Calculated properties

According to revPBE, SnSi2 in P6/mmm (at 3 GPa) (remark: doubtful: it includes the strain energy of another functional's geometry) has an enthalpy relative to the Imma structure of 243.2 meV/atom.